Cr-doped Σ9 (221)[1-10] symmetric tilt grain boundary in bcc Mo, most stable site, one solute atom per 0.89 nm² by DFT (r2SCAN) => smallest Cr-Mo spacing around the Cr solute 2.31 Å, Bader charge of solute Cr 0.04 e, local magnetic moment of the Cr solute from Hirshfeld analysis 0.00 μ_B, Cr solute Voronoi volume 13.8 Å³